First-principles data

We ran PBEsol+DMFT on FePd₅Sb (P4/mmm) and found that its largest long-lived d-shell local moment in the paramagnetic state is 3.055 Bohr magnetons and its largest instantaneous d-shell magnetic moment is 3.146 Bohr magnetons.
When a neutral Fe-on-Pt antisite in FeCo2PtN (P4/mmm) (30-atom cell) is calculated with r2SCAN, the mean outward displacement of first-shell atoms from the defect site is -0.051 Å and the maximum displacement of a host atom from its unrelaxed position is 0.074 Å.
We ran PBEsol on a Sc atom occupying a Hf lattice site in ferroelectric orthorhombic HfO₂ (1 out of 8) and found that its substitution energy E_sub is 2.57 eV.
We ran HSE06 on the (110) CsBiN surface (C2/m) (9.2 Å thick film) (remark: doubtful: it includes the strain energy of another functional's geometry) and found that its surface formation energy is 0.16 J/m2.
We ran MACE-MPA-0 (machine-learned potential) on a Ru atom occupying an Ir lattice site (next to 2 Fe, 8 Ir and 2 Pt) in FeIr₆Pt (P4/mmm) (1 out of 24) and found that its substitution energy E_sub is 0.04 eV.
We ran HSE06+D3(BJ) on AlGa2S3 (Cm) (remark: doubtful: it includes the strain energy of another functional's geometry) and found that its excess enthalpy over a mechanical mixture of C2/m GaS and C2/m AlS is -7.851 meV/atom.
When a Mo atom occupying a Cu lattice site in infinite-layer CaCuO₂ (1 out of 8) is calculated with LDA, the average DOS within approximately ±0.4 eV of the Fermi level is 0.274 states/eV per atom.
We ran PBEsol on the (001) AgAuTe surface (C2/m) (5.6 Å thick film) and found that its electron work function is 5.11 eV.
We ran PBEsol on CdGaAsS (R3m) and found that its electron effective mass is 0.04 m_0.
When CsCl-type NpAs is calculated with HSE06, the theoretical Eg is 0.00 eV.
We ran PBEsol on a Ni atom occupying an Au lattice site in L12 AuCu₃ (Pm3̄m) (1 out of 8) (remark: doubtful) and found that its substitution energy E_sub is 0.20 eV.
When LaYCo2 (Amm2) is calculated with optPBE-vdW, the average DOS within approximately ±0.4 eV of the Fermi level is 1.153 states/eV per atom.